First-principles data

At the a mean-field microkinetic model on rev-vdW-DF2 (worse than guessing on published processes) level, thermal ALD of Ru on Ru(0001) from Ru(CH3)Cp(CO)2, then HCOOH (doses: 10 Pa for 2 s then 100 Pa for 10 s, with 5 s purges) (remark: this model missed its lab check; the model has no sink for the precursor's carbon, so any that stays limits growth; self-limited growth; the cycles swing, perhaps falsely, and their mean is taken) shows a net Ru gain per ALD cycle at a substrate temperature of 400 °C of 1.6 atoms/nm².